single Re adatom on a free-standing h-BN monolayer containing a single B vacancy, activated state for permeation through the membrane by r2SCAN+rVV10 → absolute out-of-plane displacement from the sheet mid-plane 0.04 Å, electrons lost by Re according to Bader charge analysis 1.30 e, Hirshfeld atomic spin moment, Re 1.43 Bohr magnetons, total magnetic moment 2 Bohr magnetons, shortest Re-N distance 1.84 Å, deformation energy, E_def, of the 2D sheet 1.08 eV
gas-phase dissociation GaH2Ph → GaH2 + Ph by ωB97M-V//ωB97X-D3(BJ) (remark: not checked against measurements) → ΔE_diss(0 K) 3.71 eV
amorphous Ga2O3, O atom (neighbours Ga at 1.86 Å (which has 4 O), Ga at 1.89 Å (3 O), Ga at 1.90 Å (5 O); 2.91 Å from the defect) at an O vacancy holding one H (charge 0; as H on metal; the missing O was bonded to 3 Ga; nearest metals Ga at 1.7 Å, Ga at 1.8 Å, Ga at 1.9 Å, Ga at 3.3 Å and Ga at 3.3 Å) by r2SCAN (remark: not checked against measurements; a learned potential made the glass; this form is never the stable one in HSE06) → ¹⁷O isotropic hyperfine coupling constant -52.6 MHz, principal ¹⁷O hyperfine coupling constant of smallest magnitude -43.2 MHz, principal ¹⁷O HFCC (middle in magnitude) -43.7 MHz, ¹⁷O hyperfine principal value (largest in magnitude) -70.9 MHz
Cu (space group Fm-3m), Si-B pair (Si on Cu's site and interstitial B), 108-site supercell by r2SCAN (remark: not checked against measurements; the lone B has another site of nearly the same energy; may not be converged with the k-mesh) → binding energy of the lowest-energy configuration found (positive = attractive) 0.017 eV
hexagonal GaN, Os(Ga), total magnetization (μB): 1 for q = +2, 0 for q = +1 by HSE06 → ΔQ (+2/+1) 1.36 amu^½ Å, largest atomic displacement between the +2 and +1 charge states 0.07 Å
Q³ α-cristobalite SiO2(101) surface (4.9 SiOH nm⁻²), band of the Si-O stretch of O bonded to two Si (mixed with the O-Si stretch of SiH3 bonded to O; one mode per cell) at the reacting site after the step O-H* + SiH3(NiPr2) → O-SiH3* + HNiPr2, simulation cell of 1.6 nm² by rev-vdW-DF2 (remark: not checked against measurements; the product may have lower forms) → infrared band strength per cell for out-of-plane polarisation 200 km/mol
TiN (space group Fm-3m), H migration by the interstitial mechanism, at the highest saddle for diffusion in three dimensions, H next to 1 N by r2SCAN → QTAIM atomic charge q(H) -0.14 e, Bader atomic volume of hydrogen 2.6 Å³
tantalum nitride TaN (space group P-6m2, hexagonal), WC-type, uniaxial compression along [2-1-10], other stress components relaxed by r2SCAN (remark: not checked against measurements; approximate; only a few wavevectors were tested) → σ_true at first loss of stability (elastic instability) 259.3 GPa, compressive engineering strain at first instability 20.9 %